{"formula": "AuAsTe", "sg": "P-1", "case": "neutral As interstitial, 30-atom cell", "xc": "DFT (PBEsol)", "maximum change in position of a host atom [Å]": 0.957}
{"formula": "tetragonal AlCu4Y5", "sg": "P4/mmm", "case": "(110)-oriented surface, t_film = 7.3 Å", "xc": "hybrid DFT (HSE06)", "DOS within ~0.2 eV of EF [states/eV per atom]": 0.651}